First-principles data

When adsorbed Co(CO) on Si-terminated CoSi$_2$(111) carrying 8.1 pre-adsorbed O per nm² (1.12 nm² of surface per periodic cell) is calculated with rev-vdW-DF2 (remark: the surface itself rearranges; the layer rearranges into a lower form than its reference; an adsorbed state may be short-lived; the layer has a lower arrangement that the search missed; the search may have missed a lower arrangement of the layer; may include a further rebuilding of the surface), the shortest bond from adsorbate Co to surface Si is 2.21 Å, the shortest bond from adsorbate Co to surface Co is 2.61 Å, the Co-C bond length within the adsorbate is 1.76 Å and the C-O bond length within the adsorbate is 1.15 Å. When Co(tmeda) adsorbed on Co/Si-terminated CoSi(100) (tmeda: tetramethylethylenediamine) is calculated with rev-vdW-DF2, the shortest bond from adsorbate Co to surface Si is 2.19 Å, the shortest bond from adsorbate Co to surface Co is 2.59 Å, the longest Co-N bond length within the adsorbate is 2.24 Å, the longest C-N bond length within the adsorbate is 1.49 Å and the C-C bond length within the adsorbate is 1.51 Å.